Calculated properties

La₁₈Ni₁₂O₄₁ (010) surface (No. 8) by r²SCAN+U (remark: with the H2O split) → adsorption energy of H2O on a metal or metalloid ion -1.58 eV, adsorption energy of CO on a metal or metalloid ion less that of H2O 1.28 eV
Mg4VO5 (I4/m), (001) surface by r²SCAN+U → adsorption energy of H2O on a metal or metalloid ion -0.68 eV, adsorption energy of NH3 on a metal or metalloid ion -0.80 eV, adsorption energy of H2O on a metal or metalloid ion less that of NH3 0.12 eV
YMoO₃ (010) surface (No. 62), on: cation by r²SCAN+U (remark: with the H2O split) → adsorption energy of H2O on a metal or metalloid ion -1.96 eV, adsorption energy of H2O on a metal or metalloid ion less that of NH3 -0.65 eV